Calculated properties

MACE-MPA-0 (machine-learned potential) predicts that Ti4CuAg11 in Pm-3m (remark: doubtful: the cell and its end members may not have kept one structure) has a formation energy referenced to the Fm-3m phases of TiCu3 and TiAg3 of 18.73 meV per atom.